First-principles data

Task: estimate the r²SCAN with independent particles and G0W0's gap, at long wavelengths result for Ta$_2$O$_3$Cl$_3$ (Pmmm) (gap: G0W0, wavelength: 589, thickness: 500).
Answer: static refractive index in the independent-particle approximation 1.85 and Δn(ω→0) in the IPA 0.172

Task: estimate the r²SCAN with independent particles and r²SCANh's gap, at long wavelengths result for BiScS3 (Pnma) (gap: own, wavelength: 589, thickness: 500).
Answer: static refractive index in the independent-particle approximation 3.00 and Δn(ω→0) in the IPA 0.037

Q: What does r²SCAN+U with independent particles and HSE06's gap, at long wavelengths give for Tl$_3$MoF$_6$ (P2$_1$/c) (gap: HSE06, wavelength: 215, thickness: 500)?
A: The static refractive index in the independent-particle approximation is 1.87 and the Δn(ω→0) in the IPA is 0.048.

Task: estimate the r²SCAN with independent particles and HSE06's gap, at long wavelengths result for ScNbO4 (I-4m2) (gap: HSE06, wavelength: 193, thickness: 500).
Answer: static refractive index in the independent-particle approximation 2.11 and Δn(ω→0) in the IPA 0.006

Q: What does r²SCAN with independent particles and HSE06's gap, at long wavelengths give for Ga$_2$GeTe (I$\bar{4}$2d) (gap: HSE06, wavelength: 1550, thickness: 500)?
A: The static refractive index in the independent-particle approximation is 3.53 and the Δn(ω→0) in the IPA is 0.022.

Task: estimate the r²SCAN+U with independent particles and r²SCAN+U's gap, at long wavelengths result for VO (Pmmn) (gap: own, wavelength: 589, thickness: 500).
Answer: static refractive index in the independent-particle approximation 2.41 and Δn(ω→0) in the IPA 0.116

Q: What does r²SCAN with independent particles and HSE06's gap, at long wavelengths give for Zn8Si18O41(BO3)2 (C2) (gap: HSE06, wavelength: 355, thickness: 500)?
A: The static refractive index in the independent-particle approximation is 1.52 and the Δn(ω→0) in the IPA is 0.011.

Q: What does r²SCAN with independent particles and HSE06's gap, at long wavelengths give for cubic perovskite BaTiO$_3$ (gap: HSE06, wavelength: 589, thickness: 500)?
A: The static refractive index in the independent-particle approximation is 2.31 and the Δn(ω→0) in the IPA is 0.000.
As measured, BaTiO3 (Pm-3m) has a refractive index of 2.42 (cubic, paraelectric phase at the Curie point). As measured, BaTiO3 (phase not stated) has a size of the birefringence of 0.061 (single crystal, at 546 nm, melt-grown, ferroelectric phase).

Q: What does r²SCAN+rVV10 with independent particles and HSE06's gap, at long wavelengths give for LiSiB6 (Cmce) (gap: HSE06, wavelength: 350, thickness: 500)?
A: The static refractive index in the independent-particle approximation is 2.79 and the Δn(ω→0) in the IPA is 0.021.

Task: estimate the r²SCAN with independent particles and HSE06's gap, at long wavelengths result for TaBO4 (I41/a) (gap: HSE06, wavelength: 400, thickness: 500).
Answer: static refractive index in the independent-particle approximation 2.21 and Δn(ω→0) in the IPA 0.071

Q: What does r²SCAN with independent particles and HSE06's gap, at long wavelengths give for LiCaBr$_3$Cl$_2$ (Pnma) (gap: HSE06, wavelength: 589, thickness: 500)?
A: The static refractive index in the independent-particle approximation is 2.11 and the Δn(ω→0) in the IPA is 1.091.

Q: What does r²SCAN with independent particles and HSE06's gap, at long wavelengths give for LiTiOF$_3$ (Pc) (gap: HSE06, wavelength: 546, thickness: 500)?
A: The static refractive index in the independent-particle approximation is 1.77 and the Δn(ω→0) in the IPA is 0.204.